First-principles data

Compound, Symmetry, System, Method, Reflectance R at λ = 589 nm [%], k (589 nm), Real part of the complex refractive index at 193 nm, k (193 nm)
B5N3As2, Imm2, on the lattice of B5N3P2, rSCAN, 20.49, 0.073, 3.406, 1.288